{"compound": "AgAsCa2Se", "space_group": "P-6m2", "method": "r²SCAN", "bulk elastic modulus [GPa]": 57}
{"compound": "MgNb2Ta", "space_group": "Cmme", "method": "r²SCAN", "bulk elastic modulus [GPa]": 120}
{"compound": "Ir2Mo6N3Os7", "space_group": "P-62m", "method": "r²SCAN", "bulk elastic modulus [GPa]": 378}
{"compound": "Ti8Re2Os7Si2", "space_group": "I4/mmm", "method": "r²SCAN", "bulk elastic modulus [GPa]": 263}